DFT results

Compound & Case & Method & Remark & Result \\
\hline
N_O in amorphous In-Ga-Zn-O (In:Ga:Zn = 4:1:1) & host O site with Ga/Zn/In/In neighbours originally at 2.00/2.07/2.27/2.30 Å & HISS & a learned potential made the glass; not checked against measurements, and a related check on crystals missed; a single hole may be bound too weakly; one site in one model; includes a lasting rearrangement of the glass & transition level below conduction band (+1/0) 0.32 eV; transition level below conduction band (0/-1) 0.84 eV; transition level above valence band (+1/0) 2.94 eV; transition level above valence band (0/-1) 2.42 eV \\
the gas-phase reaction Ru(dmpd)2 → Ru(dmpd) + dmpd & dmpd: 2,4-dimethylpentadienyl & a collision-limit estimate on r²SCAN-D4//PBE0-D3(BJ) with Lindemann falloff & not checked against measurements & log10 of an upper bound on the rate constant in s⁻¹ (300 °C, in 100 Pa of N2) -16.9 \\
(102)-oriented twin boundary within monoclinic HfO2 & - & DFT (r2SCAN) & from thin grains and few k-points, so it can be tenths of an eV off & highest occupied level relative to the bulk valence band maximum -0.03 eV; lowest empty level relative to the bulk conduction band minimum 0.09 eV \\
Ba-doped SrTiO3 perovskite (4 Ba replacing Sr per 8 f.u.) & one quasi-random cell, (001) film at -2% biaxial strain, space group P42mc, pseudocubic axes a ≤ b & r²SCAN+rVV10 & not checked against measurements; for one orientation of the dopants & lattice constant a 3.871 Å; lattice constant b 3.871 Å; lattice constant c 4.068 Å; volume per formula unit 60.96 Å³; mean bond angle at the anions that join octahedra 172.1 degrees \\